At the r²SCAN ΔSCF level, a Ga atom (neighbours O at 1.78, 1.87, 1.87 and 1.94 Å; nearest metal Zn at 2.83 Å; 1.91 Å from the defect) at an O vacancy (charge +2; the missing O was bonded to 3 Ga; nearest metals Ga at 1.7 Å, Ga at 1.9 Å, Ga at 2.5 Å, Ga at 3.3 Å and Zn at 3.3 Å) in amorphous gallium zinc oxide with an atomic Ga:Zn ratio of 2:1 (remark: not checked against measurements; a learned potential made the glass; includes a lasting rearrangement of the glass; without the cell's charged background, about 0.2 eV higher per unit of positive charge) shows a core-electron binding energy shift ΔCEBE of Ga 2p from the Ga mean in the defect-free film of 0.29 eV.